compound, system, functional, remark, result
CH3C(O)2CHC(CH3)O adsorbed on Rh(211), -, r²SCAN+rVV10//rev-vdW-DF2, the same calculation in rev-vdW-DF2 missed its lab check; the slab's lower magnetic state isn't used, "ΔE_form with CH4, H2O and H2 gases as the energy reference 4.67 eV"
interstitial H2O (molecular or as 2 OH) in a-In-Ga-Zn-O with In:Ga:Zn = 4:2:3, "at a site beside a void where it rests at charge 0 as two hydroxyls, with O bonded to In at 2.21 Å, In at 2.24 Å, Zn at 2.44 Å, and O bonded to In at 2.17 Å, In at 2.21 Å, Fermi level at the conduction band minimum, against water vapour", HSE06, "a learned potential made the glass; not checked against measurements, and a related check on crystals missed; without dispersion; one site in one model", formation energy in charge state 0 -1.01 eV
O vacancy that has trapped two H in amorphous In–Ga oxide of composition In:Ga = 2:1, "mean over sites, Fermi level at the conduction band minimum, against ½O2 and ½H2", HISS, a learned potential made the glass; not checked against measurements, formation energy in charge state +2 3.24 eV; formation energy in charge state 0 4.21 eV
CNH adsorbed on Pt(111), -, optB88-vdW//rev-vdW-DF2, the same calculation in rev-vdW-DF2 missed its lab check, "ΔE_form with CH4, NH3 and H2 gases as the energy reference 1.62 eV"
Ru(0001) with adsorbed Ru(C2H5), -, r²SCAN+rVV10//rev-vdW-DF2, the same calculation in rev-vdW-DF2 missed its lab check, formation energy w.r.t. Ru(s) + CH4(g) + H2(g) 2.02 eV
OSiO on CsCl-type RuSi(110) terminated by both Ru and Si, -, r²SCAN+rVV10//rev-vdW-DF2, the same calculation in rev-vdW-DF2 missed its lab check; the surface itself rearranges; a pose that displaces a surface atom is lower, "ΔE_form with H2O, SiH4 and H2 gases as the energy reference -1.62 eV"
Ir(CH3C(O)CHC(CH2)O)(acac) adsorbed on Al/Ir-terminated IrAl(110), acac: acetylacetonate, RPBE//rev-vdW-DF2, the same calculation in rev-vdW-DF2 missed its lab check, "ΔE_form (ref. Ir(s), CH4(g), H2O(g), H2(g)) 13.90 eV"
C(O)CCHCHCHCHCHCH ring adsorbed on Cu(111), -, optB88-vdW//rev-vdW-DF2, the same calculation in rev-vdW-DF2 missed its lab check, "ΔE_form with H2O, CH4 and H2 gases as the energy reference 10.61 eV"